* Y4Rh2InGe4 [C2/m]: DFT-r2SCAN L* value 75, CIELAB red-green coordinate a* 0.00, CIELAB b* 0.00, chroma in the CIE L*a*b* colour space 0.00
* SrAu4Al8Si [I4/mmm]: DFT-r2SCAN L* value 66, CIELAB red-green coordinate a* 5, CIELAB b* -8, chroma in the CIE L*a*b* colour space 9
* LaMg4Ag5 [P4/mmm]: DFT-r2SCAN L* value 88, CIELAB red-green coordinate a* 0.00, CIELAB b* -3, chroma in the CIE L*a*b* colour space 3
* NiGe2P3 [Imm2]: DFT-r2SCAN L* value 71, CIELAB red-green coordinate a* -2, CIELAB b* -4, chroma in the CIE L*a*b* colour space 4
* CaZn9In2 [R-3m]: DFT-r2SCAN L* value 91, CIELAB red-green coordinate a* -1, CIELAB b* -2, chroma in the CIE L*a*b* colour space 2
* Hf2Ru5InB2 [P4/mbm]: DFT-r2SCAN L* value 73, CIELAB red-green coordinate a* 0.00, CIELAB b* -3, chroma in the CIE L*a*b* colour space 3
* SrPd [Pnma]: DFT-r2SCAN L* value 72, CIELAB red-green coordinate a* 2, CIELAB b* 3, chroma in the CIE L*a*b* colour space 4
* LaYAuGa [F-43m]: DFT-r2SCAN L* value 79, CIELAB red-green coordinate a* -5, CIELAB b* -1, chroma in the CIE L*a*b* colour space 5
* Ba2NiPd3Sn4 [P-4m2]: DFT-r2SCAN L* value 80, CIELAB red-green coordinate a* -4, CIELAB b* 15, chroma in the CIE L*a*b* colour space 15
* Mn2Fe [P-62m]: DFT-r2SCAN L* value 81, CIELAB red-green coordinate a* -1, CIELAB b* 3, chroma in the CIE L*a*b* colour space 3
* CaCu6Ga4 [P-6m2]: DFT-r2SCAN L* value 86, CIELAB red-green coordinate a* -1, CIELAB b* 11, chroma in the CIE L*a*b* colour space 11
* MnPd2Zn [I4/mmm]: DFT-r2SCAN L* value 83, CIELAB red-green coordinate a* 0.00, CIELAB b* 0.00, chroma in the CIE L*a*b* colour space 0.00
* DyAuAl [Pnma]: DFT-r2SCAN L* value 78, CIELAB red-green coordinate a* 3, CIELAB b* 8, chroma in the CIE L*a*b* colour space 8
* Sc2Ir [Fd-3m]: DFT-r2SCAN L* value 79, CIELAB red-green coordinate a* -4, CIELAB b* 3, chroma in the CIE L*a*b* colour space 4
* Rb4TlBr6 [P4/mnc]: r2SCAN+rVV10 L* value 44, CIELAB red-green coordinate a* 20, CIELAB b* 19, chroma in the CIE L*a*b* colour space 28
* Nb4V2Si5 [Ibam]: DFT-r2SCAN L* value 76, CIELAB red-green coordinate a* -1, CIELAB b* 0.00, chroma in the CIE L*a*b* colour space 1
* LiRhAl2 [Fm-3m]: DFT-r2SCAN L* value 72, CIELAB red-green coordinate a* 25, CIELAB b* 10, chroma in the CIE L*a*b* colour space 27
* Sr2InBi2 [Cmc21]: r2SCAN+rVV10 L* value 74, CIELAB red-green coordinate a* -1, CIELAB b* -3, chroma in the CIE L*a*b* colour space 3
* VRhGa2 [Fm-3m]: DFT-r2SCAN L* value 72, CIELAB red-green coordinate a* -5, CIELAB b* 1, chroma in the CIE L*a*b* colour space 5
* RhIr2Zn8 [Immm]: DFT-r2SCAN L* value 79, CIELAB red-green coordinate a* 1, CIELAB b* 3, chroma in the CIE L*a*b* colour space 3
* ScMo2Al [P4mm]: DFT-r2SCAN L* value 81, CIELAB red-green coordinate a* -4, CIELAB b* 4, chroma in the CIE L*a*b* colour space 6
* La2CoN3 [Immm]: DFT-r2SCAN L* value 61, CIELAB red-green coordinate a* 1, CIELAB b* 0.00, chroma in the CIE L*a*b* colour space 1
* CaPd4SnP2 [P4/mmm]: DFT-r2SCAN L* value 75, CIELAB red-green coordinate a* 3, CIELAB b* 16, chroma in the CIE L*a*b* colour space 17
* Ba2Pd6SnGe [C2/m]: DFT-r2SCAN L* value 76, CIELAB red-green coordinate a* 0.00, CIELAB b* -3, chroma in the CIE L*a*b* colour space 3